DFT results

carbon–cobalt neutral-atom pair in isolation, lowest electronic state found, head-on collision, vs. center-of-mass energy by scalar-relativistic Hartree-Fock (remark: not checked against measurements) => minimum approach distance at an energy of 3 eV 1.399 Å, minimum approach distance at an energy of 10 eV 1.145 Å, minimum approach distance at an energy of 30 eV 0.903 Å, minimum approach distance at an energy of 100 eV 0.695 Å, minimum approach distance at an energy of 300 eV 0.523 Å, minimum approach distance at an energy of 1000 eV 0.3383 Å
gaseous Sr(OH)2, name: dihydroxostrontium by binary-encounter-Bethe (BEB) theory on Hartree-Fock orbitals with an ωB97M-V threshold (remark: not checked against measurements) => Maxwellian-averaged ionization rate coefficient at an electron temperature of 2 eV 3.4e-16 m³/s, Maxwellian-averaged ionization rate coefficient at an electron temperature of 3 eV 2.4e-15 m³/s, Maxwellian-averaged ionization rate coefficient at an electron temperature of 5 eV 1.3e-14 m³/s, Maxwellian-averaged ionization rate coefficient at an electron temperature of 10 eV 6.1e-14 m³/s
amorphous SiO2 surface carrying 4.1 × 10¹⁴ OH/cm², band of the antisymmetric deformation of CH3 bonded to Si (4 modes per cell) at the reacting site before the step O-H* + O-SiMe2(NMe2)* → (O)2SiMe2* + HNMe2 (earlier: SiMe2(NMe2)2 binds at O-H and loses NMe2 as HNMe2), computational cell 1.5 nm² in area by PBEsol (remark: not checked against measurements; one small patch, and a learned potential made the glass; rough, from few k-points) => absolute IR intensity A per cell (E ∥ surface, both directions summed) 13 km/mol
asymmetric 41.0° grain boundary (1 -11 7)/(3 -3 1) (Σ57) in CsCl-type NiAl by PBEsol (remark: not checked against measurements) => GB energy 1.32 J/m2